DFT results

Q: What does GGA-PBEsol give for CaAlF$_6$ in Fm-3m, no. 225?
A: The lowest zone-center optical phonon frequency (negative if imaginary) is 43.22 cm⁻¹.

Task: estimate the MACE-MPA-0 (machine-learned potential) result for Ta2WMoC4 in P3m1.
Answer: lowest zone-center optical phonon frequency (negative if imaginary) 74.49 cm⁻¹

Q: What does GGA-PBEsol give for ScZr$_2$In$_3$ in Cmmm, no. 65?
A: The lowest zone-center optical phonon frequency (negative if imaginary) is 107.0 cm⁻¹.

Q: What does rVV10 give for BiSb$_2$Te$_4$ in R-3m, no. 166?
A: The lowest zone-center optical phonon frequency (negative if imaginary) is 37.04 cm⁻¹.

Task: estimate the GGA-PBEsol result for Hf2AgCu in P4mm.
Answer: lowest zone-center optical phonon frequency (negative if imaginary) 116.2 cm⁻¹

Task: estimate the MACE-MPA-0 (machine-learned potential) result for Ta$_4$CN in C2/m, no. 12.
Answer: lowest zone-center optical phonon frequency (negative if imaginary) 96.22 cm⁻¹

Q: What does GGA-PBEsol give for K$_2$Sn$_3$Te$_5$ in C2/m, no. 12?
A: The lowest zone-center optical phonon frequency (negative if imaginary) is 13.66 cm⁻¹.

Task: estimate the GGA-PBEsol result for TaMoN2 in P-6m2.
Answer: lowest zone-center optical phonon frequency (negative if imaginary) 117.7 cm⁻¹

Q: What does PET-OMat-S (machine-learned potential) give for NbMo$_4$ in I4/m, no. 87?
A: The lowest zone-center optical phonon frequency (negative if imaginary) is 158.6 cm⁻¹.

Q: What does SevenNet-0 (machine-learned potential) give for V5Ru2Fe in I4/mmm?
A: The lowest zone-center optical phonon frequency (negative if imaginary) is 69.06 cm⁻¹.

Task: estimate the GGA-PBEsol result for WMoPt4 in P4/mmm.
Answer: lowest zone-center optical phonon frequency (negative if imaginary) 48.96 cm⁻¹

Q: What does GGA-PBEsol give for MgY$_2$CoO$_6$ in R-3, no. 148?
A: The lowest zone-center optical phonon frequency (negative if imaginary) is 100.4 cm⁻¹.